DFT results

a film of TiW (110) [bcc (110)] on CuBr (110) was studied in r2SCAN+rVV10, where its shortest distance across equals 2.54 Å and its interface dipole equals -0.31 eV.

the Ti (101̄1)–single-layer PtSe₂ interface was studied in r2SCAN+rVV10 with HSE06 band edges (remark: the sheet didn't stay whole; this method failed a lab check: a barrier's change between two contacts, against spectra), where its electron barrier equals 1.673 eV and its hole barrier equals 0.068 eV.

Within r2SCAN+rVV10, Aem2 Ta3S2(010) on P63mc AlN(11-20) is found to have a shortest distance across of 2.56 Å and an interface dipole of -0.19 eV.

the β-In₀.₂₅Al₀.₇₅GaO₃–β-Al₁.₂₅In₀.₅Ga₀.₂₅O₃ heterointerface on a (2̄01) β-Ga₂O₃ substrate was studied in a dielectric-dependent hybrid with spin–orbit coupling (remark: this method failed a lab check: barrier for holes), where its hole barrier from the first layer into the second equals -0.068 eV.